First-principles data

Formula, Case, Theory, Remark, Result
"Y–Ce co-doped polar o-phase ZrO2 (Pca2_1) with Y on 6.25% and Ce on 3.12% of cation sites, compensated by vacancies on 1.56% of O sites", "zero pressure, single Zr29Y2CeO63 SQS realization, uniform (no nucleation or domain walls) switching through the tetragonal phase", LDA, the same calculation in r2SCAN+rVV10 missed its lab check; real films switch at far lower fields, intrinsic coercive field from the path's steepest slope (forward) 8.3 MV/cm; intrinsic coercive field from the path's steepest slope (backward) 8.1 MV/cm
the Σ77 (8-23)[11-2] symmetric tilt grain boundary in CsCl-type RhAl, -, GGA-PBEsol, not checked against measurements, work of separation 3.48 J/m²